Computed values

| compound | system | theory | remark | transition level above valence band of amorphous InGaZn4O7 (+1/0) [eV] |
|---|---|---|---|---|
| oxygen vacancy near the a-Al2O3/a-InGaZn4O7 interface | a-Al2O3 side, 0.2 Å from interface 1, local coordination 1 Al + 1 Ga + 2 Zn | TASK | one site in one model; a metastable level in HSE06; a nearby site is lower; a lower state of another sort isn't counted; not converged with the cell's size; the same calculation in HSE06 missed its lab check | 1.26 |
| an O vacancy near the interface of amorphous HfO2 on amorphous InGaZn4O7 | 6.6 Å into the amorphous InGaZn4O7 from interface 2, at a site bonded to 1 Ga + 1 In + 2 Zn | DFT (r2SCAN) | one site in one model; a metastable level in HSE06; the glass itself may hold the carrier; the same calculation in HSE06 missed its lab check | 1.08 |